| crystal | symmetry | system | theory | remark | result |
|---|---|---|---|---|---|
| (010)-oriented Ti6RuCu5 surface | Cmm2, no. 35 | 13.1 Å film | hybrid DFT (HSE06) | - | density of electronic states g(E) within roughly 0.2 eV on either side of the Fermi level 0.557 states/eV per atom |
| (110)-oriented ScZr2Fe surface | Pnma, no. 62 | 7.7 Å film | DFT (r2SCAN) | - | density of electronic states g(E) within roughly 0.2 eV on either side of the Fermi level 1.041 states/eV per atom |
| (010)-oriented Zr2S3 surface | C2/m, no. 12 | 21.4 Å film | r2SCAN+SOC | - | density of electronic states g(E) within roughly 0.2 eV on either side of the Fermi level 0.368 states/eV per atom |
| CsReCl6 | R-3, no. 148 | - | DFT (r2SCAN) | - | density of electronic states g(E) within roughly 0.2 eV on either side of the Fermi level 0.574 states/eV per atom; spin polarization P close to the Fermi level 100 %; maximum local spin moment 1.410 μ_B |
| Cr2FeAl | F-43m | (110) surface, 6.0 Å film | mBEEF | doubtful | density of electronic states g(E) within roughly 0.2 eV on either side of the Fermi level 0.584 states/eV per atom; spin polarization P close to the Fermi level -22.77 %; maximum local spin moment 3.335 μ_B |
| (10-10)-oriented MgSc4PtCu2 surface | R-3m, no. 166 | 6.7 Å film | BEEF-vdW | - | density of electronic states g(E) within roughly 0.2 eV on either side of the Fermi level 0.971 states/eV per atom |
| HfPd2Sn | - | thin film exposing the (110) face, about 9 Å thick, with Ti for the outermost Hf | DFT (PBEsol) | - | density of electronic states g(E) within roughly 0.2 eV on either side of the Fermi level 0.785 states/eV per atom |
| (100)-oriented Ta2VSi2 surface | P4/mbm, no. 127 | 12.9 Å film | r2SCAN+rVV10 | - | density of electronic states g(E) within roughly 0.2 eV on either side of the Fermi level 0.609 states/eV per atom |
| Ti6GaN | R-3 | (11-20) surface, 7.7 Å film | hybrid DFT (HSE06) | - | density of electronic states g(E) within roughly 0.2 eV on either side of the Fermi level 0.706 states/eV per atom |
| (110)-oriented MoCo2Al surface | P4/mmm, no. 123 | 5.7 Å film | MS1 | - | density of electronic states g(E) within roughly 0.2 eV on either side of the Fermi level 0.949 states/eV per atom |
| (0001)-oriented NbNi3 surface | P63/mmc, no. 194 | 8.5 Å film | TASK | - | density of electronic states g(E) within roughly 0.2 eV on either side of the Fermi level 0.640 states/eV per atom |
| ScHfAu4 | - | thin film exposing the (010) face, about 9 Å thick ({100} on the underlying tetragonal axes), with Pt for the outermost Au | GAM | - | density of electronic states g(E) within roughly 0.2 eV on either side of the Fermi level 0.771 states/eV per atom |